Calculated properties

lithium orthoantimonate (space group C2/m) was studied in PBEsol, where its mean distance from the Sb site to its 6 nearest neighbours equals 2.016 Å.